Simulation summary

crystal, space group, method, remark, energy of mixing from Hg2SnSiP4 and Cd2SnSiP4 in the Ama2 structure [meV/atom]
CdHg3Sn2Si2P8, C2, HSE06, doubtful: it includes the strain energy of another functional's geometry, 1.020